First-principles data

HLE17 predicts that Y₃Sc₂AlN₆ [P4/mmm, #123] has an orientationally averaged effective hole mass (harmonic average) of 0.414 m0. HSE gives Y₃Ni₂Au [P4/mmm, #123] a DOS near EF (about ±0.2 eV) of 0.534 states/eV per atom. r2SCAN+D3(BJ)-ATM predicts that LiIrS₂ [P-3m1, #164] (remark: without LO-TO splitting) has a highest-frequency Γ mode without LO–TO splitting of 347 cm^-1. r²SCAN gives ordered Sr₀.₂₅Ca₀.₇₅Te [Cmmm, #65] a mean electronic dielectric constant ε∞ of 5.742 and a mean long-wavelength refractive index of 2.396. LAK predicts that ordered PdNiGe₀.₅Si₀.₅ [P4mm, #99] has a volume of 13.7 Å³ per atom. r²SCAN predicts that TaNO [C2/m] (-4.5% uniaxial strain along [001]) has a maximum first-shell Ta–neighbour separation r_max of 2.316 Å and an average Poisson strain of 1.443 %. r2SCAN+D3(BJ) gives KGaSnS₄ [I-4, #82] a formation energy of -0.95 eV per atom. HSE gives Ta₂W₂Ti [C2/m, #12] a volume of 16.8 Å³ per atom. GW (G0W0 from HSE06) predicts that Cs₂SrMnBr₆ [Fm-3m, #225] has a calculated VBM–CBM gap of 6.04 eV. GGA-PBEsol gives ScCu₄In [F-43m, #216] (+2.4% uniaxial strain along [001], other dimensions held) a lowest ω_opt(Γ) (< 0 if imaginary) of 100.5 cm^-1. PBE0 predicts that ordered Sc₀.₂₅Ga₀.₅Al₀.₂₅N [P-42m, #111] (-0.8% biaxial strain in the (100) plane) has a calculated VBM–CBM gap of 4.54 eV. GGA-PBEsol gives Si3Ge3N8 [R-3m] a calculated VBM–CBM gap of 2.57 eV. r2SCAN+D3(BJ)-ATM gives Cd₂Si₂P₃Bi [C2, #5] (remark: doubtful) a mean electronic dielectric constant ε∞ of 12.26 and a mean long-wavelength refractive index of 3.501. GGA-PBEsol gives SrZnSi2N4 [I-4] an electron effective mass of 0.33 m0. GFN1-xTB (tight binding) predicts that Ge₂Si [P-3m1, #164] (-0.75% biaxial strain in the (0001) plane) has an energy difference ΔE with respect to the unstrained lattice of 1.303 meV/atom and a mean in-plane stress (negative in compression) of -1.212 GPa. r2SCAN+rVV10 gives Ni₂CuAl [P4/mmm, #123] a DOS near EF (about ±0.2 eV) of 0.257 states/eV per atom and a Fermi velocity averaged over the Fermi surface of 4.550 10⁵ m/s. r²SCAN predicts that ordered Mg₀.₅Cd₀.₅Te [Pmn2₁, #31] has a volume of 34.5 Å³ per atom. HISS gives Ti₃WZn₂ [P4/mmm, #123] a DOS near EF (about ±0.2 eV) of 0.509 states/eV per atom. PBEsol+DMFT gives La2Rh4CuNiB2 [I4/mmm] a max. long-lived d moment (PM state) of 0.084 μ_B, a maximum instantaneous local moment of a d shell of 1.206 μ_B and a quasiparticle mass renormalization of 1.123. GGA-PBEsol predicts that SrPdBr₆ [R-3m, #166] has a volume of 32.0 Å³ per atom. GGA-PBEsol gives ordered Hf₀.₇₅Ti₀.₂₅O₂ [C2/m, #12] (-1.6% biaxial strain in the (001) plane) an energy difference ΔE with respect to the unstrained lattice of 5.871 meV/atom and a mean in-plane stress (negative in compression) of -4.921 GPa. MACE-MPA-0 (machine-learned potential) predicts that K₂NaAgO₂ [P-4m2, #115] has a volume of 17.9 Å³ per atom. r²SCAN predicts that Ca2PdAgP2 [P-6m2] has a DOS near EF (about ±0.2 eV) of 0.227 states/eV per atom, a direction-averaged Drude plasma frequency of 4.011 eV, an in-plane Drude plasma frequency of 4.911 eV, a product of resistivity and electron mean free path, averaged over directions of 25.61 10⁻¹⁶ Ω m² and an in-plane ρ0 × λ (⊥ c) of 17.09 10⁻¹⁶ Ω m². LAK gives Pd₂Cd₃ [P-3m1, #164] a DOS near EF (about ±0.2 eV) of 0.358 states/eV per atom.